Simulation summary

HfV2S4 (space group Imma, #74) / HSE06 / maximum local spin moment: 2.467 μ_B